Cl4 Mg1 Na2 (Pbam, no. 55) by r2SCAN+rVV10 => mass density 2.32 g/cm^3, ΔE vs. competing phases 4 meV per atom, cohesive energy 3.51 eV/atom
caesium hydrogen monofluorophosphate (P1̄, no. 2) by r²SCAN => mass density 3.38 g/cm^3, ΔE vs. competing phases -6 meV per atom, cohesive energy 4.55 eV/atom
Ruddlesden–Popper Sr3V2O7 (I4/mmm) by r²SCAN => mass density 5.33 g/cm^3, ΔE vs. competing phases -1 meV per atom, cohesive energy 5.93 eV/atom
Co2 Si1 Y1 (Cmcm, no. 63) by r²SCAN => mass density 6.32 g/cm^3, ΔE vs. competing phases 24 meV per atom, cohesive energy 5.08 eV/atom, density of states at the Fermi level 0.46 per eV per atom
Al2Zr5N3 (R-3m) by r²SCAN => mass density 5.92 g/cm^3, ΔE vs. competing phases 50 meV per atom, cohesive energy 6.35 eV/atom, density of states at the Fermi level 0.38 per eV per atom
As1 Mn1 Pd2 (Fm3̄m, no. 225) by r²SCAN => mass density 9.30 g/cm^3, ΔE vs. competing phases 105 meV per atom, cohesive energy 3.93 eV/atom, density of states at the Fermi level 0.39 per eV per atom
TlSe-type thallium indium sulfide by r²SCAN => mass density 6.09 g/cm^3, ΔE vs. competing phases 18 meV per atom, cohesive energy 3.28 eV/atom
Ba2 Li2 Tl1 (C2/c, no. 15) by r²SCAN => mass density 4.54 g/cm^3, ΔE vs. competing phases 2 meV per atom, cohesive energy 2.11 eV/atom, density of states at the Fermi level 0.45 per eV per atom
antiperovskite Mg₃AsN by r²SCAN => mass density 3.62 g/cm^3, ΔE vs. competing phases -35 meV per atom, cohesive energy 3.45 eV/atom
As1 Ge2 Hg2 P3 (C2, no. 5) by r²SCAN => mass density 6.42 g/cm^3, ΔE vs. competing phases 22 meV per atom, cohesive energy 2.72 eV/atom
B1 Mn2 Pr1 Si2 (P4/mmm, no. 123) by r²SCAN => mass density 5.74 g/cm^3, ΔE vs. competing phases 97 meV per atom, density of states at the Fermi level 0.31 per eV per atom
CeMo6S8 (R-3) by r2SCAN+rVV10 => mass density 5.89 g/cm^3, ΔE vs. competing phases -57 meV per atom, cohesive energy 5.44 eV/atom, density of states at the Fermi level 0.38 per eV per atom
Ti3NbAl2 (P-3m1) by PBEsol => mass density 4.96 g/cm^3, ΔE vs. competing phases 3 meV per atom, density of states at the Fermi level 1.02 per eV per atom
Ca1 Ge2 Ni1 (Cmcm, no. 63) by r²SCAN => mass density 5.56 g/cm^3, ΔE vs. competing phases -12 meV per atom, cohesive energy 4.19 eV/atom, density of states at the Fermi level 0.42 per eV per atom
Al3 Mn4 Ti2 (I4/mmm, no. 139) by r²SCAN => mass density 4.97 g/cm^3, ΔE vs. competing phases 79 meV per atom, cohesive energy 3.93 eV/atom, density of states at the Fermi level 0.51 per eV per atom
Bi1 In2 Se1 (P3̄m1, no. 164) by r2SCAN+rVV10 => mass density 6.37 g/cm^3, ΔE vs. competing phases 93 meV per atom, cohesive energy 2.87 eV/atom, density of states at the Fermi level 0.01 per eV per atom